Simulation summary

## P21/c monoclinic Hf0.5Zr0.5O2 with cation-site Gd (3.12%) and anion-site F (1.56%), zero stress, one Zr16Hf15GdO63F special quasirandom structure (SQS)
r2SCAN+rVV10 results
remark: not checked against measurements
mean optical dielectric constant: 4.70

## monoclinic (P21/c) HfO2 with Mo on 6.25% of the cation sites and compensating vacancies on 3.12% of the cation sites, stress-free, one quasi-random Hf29Mo2O64 cell
DFT (LDA) results
remark: not checked against measurements
mean optical dielectric constant: 5.24

## (La, W)-codoped t-ZrO2 (P42/nmc) with dopants on 6.25% and 3.12% of cation sites, respectively, zero stress, one Zr29La2WO64 special quasirandom structure (SQS)
DFT-r2SCAN results
remark: not checked against measurements
mean optical dielectric constant: 5.06

## monoclinic (P21/c) ZrO2 with Sc on 6.25% of the cation sites and Nb on 6.25% of the cation sites, stress-free, one quasi-random Zr28Sc2Nb2O64 cell
DFT-PBEsol results
remark: not checked against measurements
mean optical dielectric constant: 5.40

## Ce:ZrO2 (monoclinic P21/c, 12.5% cation substitution, dopants clustered on adjacent sites), supercell of Zr28Ce4O64, σij = 0 for all components
DFT (LDA) results
remark: not checked against measurements
mean optical dielectric constant: 5.57

## monoclinic (P21/c) ZrO2 with Si on 12.5% of the cation sites, with the dopants clustered on neighbouring sites, stress-free, Zr28Si4O64 cell
DFT-r2SCAN results
remark: not checked against measurements; the monoclinic phase is strongly distorted
mean optical dielectric constant: 4.62

## Nd-doped, O-deficient tetragonal HfO2 (P42/nmc) with Nd on 6.25% of cation sites and compensating vacancies on 1.56% of O sites, epitaxially strained to the (111) plane of the polar phase at 0% biaxial strain, in its own lowest-energy orientation, single Hf30Nd2O63 SQS
DFT-PBEsol results
remark: not checked against measurements; the tetragonal cell is distorted, and is tetragonal only on average
mean optical dielectric constant: 5.11

## tetragonal (P42/nmc) Hf0.5Zr0.5O2 with La on 12.5% of the cation sites and compensating vacancies on 3.12% of the O sites, clamped to the polar phase's (001) plane at -2% biaxial strain, in its own lowest orientation, one quasi-random Hf14Zr14La4O62 cell
DFT-PBEsol results
remark: not checked against measurements; the tetragonal cell is distorted, and is tetragonal only on average
mean optical dielectric constant: 5.28

## Dy-doped, O-deficient tetragonal HfO2 (P42/nmc) with Dy on 12.5% of cation sites and compensating vacancies on 3.12% of O sites, zero stress, one Hf28Dy4O62 special quasirandom structure (SQS)
r2SCAN+rVV10 results
remark: not checked against measurements; the tetragonal cell is distorted, and is tetragonal only on average; the cell is held, and may deform if free
mean optical dielectric constant: 4.65

## P42/nmc tetragonal modification of Hf0.25Zr0.75O2, zero stress, one Zr24Hf8O64 special quasirandom structure (SQS)
DFT (LDA) results
remark: not checked against measurements
mean optical dielectric constant: 5.50

## monoclinic (P21/c) ZrO2 with Ta on 3.12% of the cation sites and N on 1.56% of the anion sites, stress-free, one quasi-random Zr31TaO63N cell
DFT-PBEsol results
remark: not checked against measurements
mean optical dielectric constant: 5.40

## monoclinic (P21/c) Hf0.5Zr0.5O2 with La on 3.12% and Y on 3.12% of cation sites and compensating vacancies on 1.56% of O sites, zero stress, one Hf15Zr15LaYO63 special quasirandom structure (SQS)
DFT (LDA) results
remark: not checked against measurements
mean optical dielectric constant: 5.09

## tetragonal P42/nmc phase of Hf0.5Zr0.5O2 with Gd (12.5% of cation sites) and Ce (6.25% of cation sites), charge-balanced by vacancies on 3.12% of the O sublattice, zero stress, one Hf13Zr13Gd4Ce2O62 special quasirandom structure (SQS)
DFT-r2SCAN results
remark: not checked against measurements; the tetragonal cell is distorted, and is tetragonal only on average; nearer to cubic than to tetragonal
mean optical dielectric constant: 4.94

## (Lu, Ta)-codoped t-HfO2 (P42/nmc) with dopants on 6.25% and 6.25% of cation sites, respectively, zero stress, one Hf28Lu2Ta2O64 special quasirandom structure (SQS)
r2SCAN+rVV10 results
remark: not checked against measurements; the tetragonal cell is distorted, and is tetragonal only on average
mean optical dielectric constant: 4.76

## monoclinic (P21/c) ZrO2 with Gd on 12.5% and Ce on 6.25% of cation sites and compensating vacancies on 3.12% of O sites, zero stress, one Zr26Gd4Ce2O62 special quasirandom structure (SQS)
DFT-HSE06 results
remark: not checked against measurements
mean optical dielectric constant: 4.42

## Ce-substituted Pca2₁ Hf0.5Zr0.5O2, 18.8% of cation sites, zero stress, one Hf13Zr13Ce6O64 special quasirandom structure (SQS)
DFT-HSE06 results
remark: not checked against measurements
mean optical dielectric constant: 4.75